| compound | system | method | remark | quadrupole coupling C_Q of ¹⁷O [MHz] | field-gradient asymmetry η |
|---|---|---|---|---|---|
| amorphous InGaZnO4 (cooled at 3 K/ps) | O atom (bonded to 2 In, 1 Ga and 1 Zn; 2.87 Å from the defect) at an O vacancy holding one H (charge +1; as H on metal; the missing O was bonded to 2 In and 1 Zn; nearest metals Zn at 1.8 Å, In at 2.1 Å, In at 2.1 Å, Ga at 3.3 Å and Zn at 3.5 Å) | r2SCAN | such values missed their lab check; a learned potential made the glass | 2.80 | 0.19 |